First-principles data

Y-Ni-Al compound Y4NiAl (space group P21/m, monoclinic)
functional: r2SCAN meta-GGA
width of hyperbolic range: 0.00 eV
mean interband ε2 from 800 to 2500 nm: 37

La-Co-Ga compound La2CoGa10 (space group I4/mmm, tetragonal)
functional: r2SCAN meta-GGA
width of hyperbolic range: 0.00 eV
mean interband ε2 from 800 to 2500 nm: 41

La-Y-Mg compound La2YMg2 (space group Cmmm, orthorhombic)
functional: r2SCAN meta-GGA
width of hyperbolic range: 0.00 eV
mean interband ε2 from 800 to 2500 nm: 46

Sr-In-Ga compound Sr3In2Ga9 (space group Immm, orthorhombic)
functional: r2SCAN meta-GGA
width of hyperbolic range: 0.00 eV
mean interband ε2 from 800 to 2500 nm: 41

Ag-Zn-Al compound Ag2Zn2Al3 (space group C2/m, monoclinic)
functional: r2SCAN meta-GGA
width of hyperbolic range: 0.00 eV
mean interband ε2 from 800 to 2500 nm: 59

SrLa2Pt2 (space group P4/mbm)
functional: r2SCAN meta-GGA
width of hyperbolic range: 0.00 eV
mean interband ε2 from 800 to 2500 nm: 37

Lu (space group R-3m, rhombohedral)
functional: r2SCAN meta-GGA
width of hyperbolic range: 0.08 eV
mean interband ε2 from 800 to 2500 nm: 28

ZrNi2B2 (zirconium nickel boride) (space group I4/mmm, tetragonal)
functional: r2SCAN meta-GGA
width of hyperbolic range: 0.00 eV
mean interband ε2 from 800 to 2500 nm: 45

MgGaAlGe (magnesium gallium aluminum germanide) (space group Pm, monoclinic)
functional: r2SCAN meta-GGA
width of hyperbolic range: 0.16 eV
mean interband ε2 from 800 to 2500 nm: 44

Tb-Au-Bi compound Tb5Au2Bi (space group I4/mcm, tetragonal)
functional: r2SCAN meta-GGA
width of hyperbolic range: 0.00 eV
mean interband ε2 from 800 to 2500 nm: 35

La-Zn-Al compound La12ZnAl3 (space group P4/mmm, tetragonal)
functional: r2SCAN meta-GGA
width of hyperbolic range: 0.00 eV
mean interband ε2 from 800 to 2500 nm: 44

Hf-Ti-In compound HfTi4In (space group Cmmm, orthorhombic)
functional: r2SCAN meta-GGA
width of hyperbolic range: 0.00 eV
mean interband ε2 from 800 to 2500 nm: 41